Computed values

Formula, Symmetry, System, Theory, Remark, Result
"InGaZnO4 (amorphous, quench rate = 3 K/ps)", -, "O atom (bonded to 1 In, 1 Ga and 1 Zn; 1.47 Å from the defect) at interstitial H (charge -1; as a hydroxyl; nearest metals In at 2.3 Å, Ga at 2.5 Å, In at 2.5 Å, Ga at 2.8 Å and Zn at 3.0 Å)", HSE06 on r2SCAN geometries, "such values missed their lab check; a learned potential made the glass; metals trap two of the electrons, and in HSE06 such forms are almost never as stable as charge +1", ¹⁷O QCC (C_Q) 2.96 MHz
polar orthorhombic HfO2, Pca21, Co interstitial defect, r2SCAN with HSE06 band edges, a lower state may be missing; less sure for a partly filled d or f shell; the host's gap may be too narrow, (0/-) acceptor level above the valence band 4.92 eV; (0/-) acceptor level below the conduction band 1.16 eV
Ag adatom on a free-standing 1H-MoSe2 monolayer containing a single top-layer Se vacancy, -, -, rev-vdW-DF2 on r2SCAN+rVV10 geometries, not checked against measurements, "energy barrier for penetration through the sheet from above, measured from the landing site 4.78 eV; penetration barrier from below, relative to the landing site 3.06 eV"
"P42/nmc tetragonal Hf0.5Zr0.5O2, Y on 12.5% of cation sites, compensating O vacancies on 3.12% of O sites", -, "stress-free, one quasi-random Hf14Zr14Y4O62 cell", r2SCAN, the same calculation in r2SCAN+rVV10 missed its lab check, "energy difference from the polar Pca2_1 phase, E − E(Pca2_1) -9.5 meV per formula unit"
the reaction Al(CH3CH(CH2)CH3)Cl2* → AlCl2* + CH3CH(CH2)CH3* on Al/Co-terminated CoAl(110), -, -, harmonic transition-state theory on rev-vdW-DF2, "this method missed its lab check on barriers; no saddle, as the path falls straight to the products", "log₁₀ of the forward rate constant kf (s⁻¹) at 200 °C 11.1; log₁₀ of the forward rate constant kf (s⁻¹) at 300 °C 11.3; log₁₀ of the forward rate constant kf (s⁻¹) at 400 °C 11.5; log10 of the reverse rate coefficient in s⁻¹ per surface site at 300 °C, for unit coverages of the reacting species 9.0; log10 of the reaction probability per incident gas molecule at 300 °C 0.0"
bare Ta(110), -, "ordered monolayer of the phosphonic acid C10H6F17O3P (R-PO(OH)2 → RPO3H* + ½ H2, R = 1H,1H,2H,2H-perfluorodecyl), 3.72 molecules per nm², 2 per cell", rev-vdW-DF2, not checked against measurements, energy of reaction per attached molecule starting from the unfunctionalised substrate and the gas (negative if downhill) -3.50 eV; area-normalised energy of reaction between the uncoated substrate and the vapour (negative when exothermic) -13.0 eV/nm²; work function of the bare surface 5.06 eV
tungsten (110) substrate carrying an adsorbed layer of atomic fluorine, -, 1.14 nm² cell, rev-vdW-DF2, -, "Φ at 7.9 adsorbates per nm² 5.60 eV; Δq_Bader per adsorbate (mean, negative for electron gain) at 7.9 nm⁻² -0.69 e; Φ at 10.5 adsorbates per nm² 5.83 eV; Δq_Bader per adsorbate (mean, negative for electron gain) at 10.5 nm⁻² -0.67 e; Φ at 14.1 adsorbates per nm² 6.27 eV; Δq_Bader per adsorbate (mean, negative for electron gain) at 14.1 nm⁻² -0.65 e"
amorphous In-Zn oxide (In:Zn = 1:3), -, "Zn atom (bonded to 5 O at 1.96 to 2.29 Å), defect-free, quenched sample 2", r2SCAN with semicore states, such values missed their lab check; a learned potential made the glass, electric quadrupole interaction constant C_Q(⁶⁷Zn) -17.1 MHz
an isolated pair of neutral Cl and W atoms, -, "lowest electronic state found, spin-unrestricted", scalar-relativistic Hartree-Fock, unlike r2SCAN's, difference between the numbers of majority- and minority-spin electrons at 1.4 Å 3; difference between the numbers of majority- and minority-spin electrons at 1.6 Å 5
perovskite SrTiO3, -, "(001) film at -0.5% biaxial strain, space group I4/mcm, pseudocubic axes a ≤ b, single domain at 0 K and fixed strain", LDA, the same calculation in r2SCAN+rVV10 missed its lab check; functionals disagree on whether it's polar; omits the quantum motion that keeps real SrTiO3 non-polar, "out-of-plane differential permittivity averaged over fields from −1 to +1 MV/cm 204; electric-field-induced polarisation normal to the film plane at 1 MV/cm 17.94 μC/cm²; ESD (1 MV/cm, field normal to film) 5.66 J/cm³"
WC, P-6m2, "O trapped at a vacancy of W, O next to 5 W and 1 C, host C displaced off the lattice sites, including the vacancy's formation, O taken from H2O with release of H2, removed W referred to the pure element", PBEsol on rescaled r2SCAN geometries, not checked against measurements, solution energy without ZPE correction 7.00 eV; solution energy including r2SCAN zero-point energy 6.79 eV
the reaction MoO* → Mo* + O* on Mo(110), -, -, RPBE//rev-vdW-DF2, -, activation energy from the adsorbed reactant 0.13 eV
loss of CF3⁺ from gaseous Se(CF3)Cl⁺ to leave neutral SeCl, -, -, ωB97M-V//ωB97X-D3(BJ), not checked against measurements, E_diss at 0 K 1.82 eV
surface reaction H2(ads) + Cl(ads) → HCl(ads) + H(ads) on Si-terminated PtSi(011) (b < a < c setting), -, -, rev-vdW-DF2, this method missed its lab check, activation energy relative to the separately adsorbed reactants 1.12 eV
gaseous MoOCl(OH)⁻, -, anion of: chloro(hydroxo)oxomolybdenum, ωB97M-V//ωB97X-D3(BJ), -, ground state multiplicity M 2
isolated neutral Ge–Y atom pair, -, "lowest electronic state found, head-on collision, by centre-of-mass energy", scalar-relativistic PBE0, not checked against measurements, closest-approach distance at 1 eV 1.943 Å; closest-approach distance at 3 eV 1.837 Å; closest-approach distance at 10 eV 1.629 Å; closest-approach distance at 30 eV 1.384 Å; closest-approach distance at 100 eV 1.096 Å; closest-approach distance at 300 eV 0.840 Å